TiNbSi2As2 (P4mm) / DFT-r2SCAN / theoretical energy gap 0.00 eV
Al4BN4As (R3m) / DFT-HSE06 / theoretical energy gap 0.00 eV
Ca2Pd2Zn (Immm, No. 71), applied [010]–[100] shear of +5.4% / rMS-RPBEl / theoretical energy gap 0.00 eV
ZnPd2In (Fm-3m, No. 225) / M06-SX / theoretical energy gap 0.00 eV